Simulation summary

Within r²SCAN+rVV10 with HSE06 band edges, Fd-3m TiW(111) [bcc (111)] on Fd-3m Si(111) (remark: this method failed a lab check: a barrier's change between two metals on one substrate) is found to have a barrier height ΦBn of 0.428 eV and a barrier height ΦBp of 0.687 eV. Experimentally, TiW on Si has a Schottky barrier for electrons of 0.68 eV ((100) face, n-type Si; contact is Ti-W alloy, forward current vs temperature) and a Schottky barrier for holes of 0.54 eV ((100) face, p-type Si; contact is Ti-W alloy, forward current vs temperature). Within r²SCAN with HSE06 band edges, InAlP2(001) contacted by thulium (remark: this method failed a lab check: a barrier's change between two contacts on one III–V crystal; this method failed a lab check: a barrier's change between two nitrides or other such compounds on Si or Ge; 4f levels left out) is found to have a barrier height ΦBn of 0.486 eV and a barrier height ΦBp of 1.75 eV. Within r²SCAN+rVV10 with HSE06 band edges, Pmmn Cu3Al(001) on Fm-3m RbI(100) (remark: this method failed a lab check: a barrier's change between two metals on one substrate) is found to have a barrier height ΦBn of 2.25 eV and a barrier height ΦBp of 2.35 eV. the amorphous TbO0.91N0.39/4H-SiC insulator-semiconductor interface was studied in r²SCAN with hybrid band edges (remark: a learned potential made the glass; this method failed a lab check: barrier for electrons; 4f levels left out), where its CBO (TbO0.91N0.39 relative to 4H-SiC) equals -0.164 eV. Within r²SCAN+rVV10 with HSE06 band edges, the copper dialuminide (101)/K2HgO2(101) contact, coincidence cell 4 (remark: this method failed a lab check: a barrier's change between two metals on one substrate) is found to have a barrier height ΦBn of 0.592 eV and a barrier height ΦBp of 2.70 eV. Within r²SCAN with HSE06 band edges, NiAs on CdZnTe2(110) (remark: this method failed a lab check: a barrier's change between two contacts on one III–V crystal; this method failed a lab check: a barrier's change between two nitrides or other such compounds on Si or Ge) is found to have a barrier height ΦBn of 0.736 eV and a barrier height ΦBp of 0.741 eV. Within r²SCAN+rVV10 with HSE06 band edges, Pnma PtGe(011) on Cmc21 Si2N2O(100) (remark: this method failed a lab check: a barrier's change between two metals on one substrate) is found to have a barrier height ΦBn of 4.22 eV and a barrier height ΦBp of 2.43 eV. Within r²SCAN+rVV10 with HSE06 band edges, the gold(111)/RbErS2(0001) contact, coincidence cell 2 (remark: this method failed a lab check: a barrier's change between two metals on one substrate; 4f levels left out) is found to have a barrier height ΦBn of 2.88 eV and a barrier height ΦBp of 0.281 eV. C2/m CuAl(11-2) on Pm-3m RbCaF3(110) was studied in r²SCAN+rVV10 with HSE06 band edges (remark: this method failed a lab check: a barrier's change between two metals on one substrate), where its barrier height ΦBn equals 1.94 eV and its barrier height ΦBp equals 6.78 eV. Within r²SCAN+rVV10 with HSE06 band edges, the NiMnSb(110)/boron oxide (10-11) contact, coincidence cell 2 (remark: this method failed a lab check: a barrier's change between two metals on one substrate) is found to have a barrier height ΦBn of 3.24 eV and a barrier height ΦBp of 5.27 eV. germanium(111) contacted by gallium was studied in r²SCAN with HSE06 band edges, where its barrier height ΦBn equals 0.702 eV and its barrier height ΦBp equals -0.0490 eV. Within r²SCAN+rVV10 with HSE06 band edges, monolayer MoSi2N4 on Ag(100) (remark: this method failed a lab check: a barrier's change between two contacts, against spectra) is found to have a barrier height ΦBn of 0.114 eV and a barrier height ΦBp of 2.26 eV.